boron monoselenide (BSe) [R-3m] | r2SCAN | volume 17.1 Å³ per atom
Ba2Sr5I12 [P-3m1] | r2SCAN | volume 50.7 Å³ per atom